Calculated properties

TaMoTe₃Se, 2D sheet | PET-OMAD-S (machine-learned potential) | ΔE_mix vs. isostructural 2D TaMoTe₄ and 2D TaMoSe₄ 9.431 meV per atom
TaMoTe₂Se₂, 2D sheet | PET-OMAD-S (machine-learned potential) | ΔE_mix vs. isostructural 2D TaMoTe₄ and 2D TaMoSe₄ -4.519 meV per atom
TaMoTeSe₃, 2D sheet | PET-OMAD-S (machine-learned potential) | ΔE_mix vs. isostructural 2D TaMoTe₄ and 2D TaMoSe₄ -3.683 meV per atom